Simulation summary

According to DFT-PBEsol, RbBeI3 [C2/m, No. 12] has a bulk modulus of 9 GPa.

At the MEAM (force field) level, Pt3Cu2 [P4/m, No. 83] shows a bulk modulus of 208 GPa.

According to MACE-MPA-0 (machine-learned potential), HgSn3SbAs [P2_1/m, No. 11] has a bulk modulus of 33 GPa.

At the DFT-r2SCAN level, Ca2Cu3Al [P6_3/mmc, No. 194] shows a bulk modulus of 66 GPa.